Computed values

With DFT (PBE), we obtain for a sheet of SnW2S3Se3 a density of states within about 0.2 eV of the Fermi level of 0.518 states/eV per atom.